DFT results

compound; space group; theory; remark; energy of mixing from CdZn2SeTe2 and HgZn2SeTe2 in the P2 structure [meV/atom]
CdHgZn₄Se₂Te₄; #3; PET-OMat-S (machine-learned potential); doubtful: the cell and its end members may not have kept one structure; 0.263